Simulation summary

When AcTiO3 (I4/mcm) is calculated with DFT (r2SCAN), the energy of formation is -3.52 eV per atom.